Ba3Pd4As4 (C2/m) by PBEsol → resistivity at 300 K of a square wire 8 nm wide 98.9 μΩ cm
La2Pd15Ag2 (R-3m) by PBEsol → resistivity at 300 K of a square wire 8 nm wide 75.0 μΩ cm